Calculated properties

Q: What does RPBE//rev-vdW-DF2 give for the bond scission of adsorbed RuO(CH<sub>2</sub>CHCHCH<sub>2</sub>) that gives Ru(CH<sub>2</sub>CHCHCH<sub>2</sub>)* and O* on ruthenium (10-15) (remark: this method puts whole depositions too far uphill; a bond is so stretched that an adsorbate may be little more than its pieces)?
A: The reaction energy (each species adsorbed separately) is -0.50 eV.

Task: estimate the optB88-vdW on rev-vdW-DF2 geometries result for an ordered monolayer of the carboxylic acid C5H10O2 (R-COOH → RCOO* + ½ H2, R = butyl) on bare Ag(111) surface (packing density 4.63 molecules/nm², 1 per supercell) (remark: not checked against measurements).
Answer: reaction energy per molecule (from the uncoated surface and the gas, negative if favourable) -0.72 eV